Simulation summary

MoRu3 (space group P-6m2)
functional: DFT-r2SCAN
average volume per atom: 14.0 A^3/atom

InRb2ScSe4 (space group I-42m)
functional: DFT (LDA)
average volume per atom: 27.7 A^3/atom